According to optB86b-vdW, a (001) film of MgO (about 10 Å thick, with Cu for the outermost Mg) has an average DOS within approximately ±0.2 eV of the Fermi level of 0.487 states/eV per atom. At the WC level, the (10-10) surface of TiSi [P63/mmc] (11.8 Å film) shows an average DOS within approximately ±0.2 eV of the Fermi level of 0.581 states/eV per atom. At the PBEsol level, the (110) facet of TaNb [Pm-3m] (9.3 Å film) shows an average DOS within approximately ±0.2 eV of the Fermi level of 1.260 states/eV per atom. According to PBEsol, the (010) facet of TaFeP [Pnma] (7.1 Å film) (remark: doubtful) has an average DOS within approximately ±0.2 eV of the Fermi level of 0.822 states/eV per atom. At the PBE level, a (001) film of Pt (platinum) (about 10 Å thick, with Rh for the outermost Pt) shows an average DOS within approximately ±0.2 eV of the Fermi level of 2.114 states/eV per atom. According to PBE, the (110) surface of Nb4PBr [P4mm] (9.5 Å film) has an average DOS within approximately ±0.2 eV of the Fermi level of 0.721 states/eV per atom. According to PBE, Tl (elemental thallium) [P6_3/mmc] has an average DOS within approximately ±0.2 eV of the Fermi level of 0.449 states/eV per atom and a mean Fermi velocity ⟨vF⟩ of 10.51 10⁵ m/s. At the PBEsol level, the (001) facet of monoclinic cobalt diantimonide (11.5 Å film) shows an average DOS within approximately ±0.2 eV of the Fermi level of 0.456 states/eV per atom.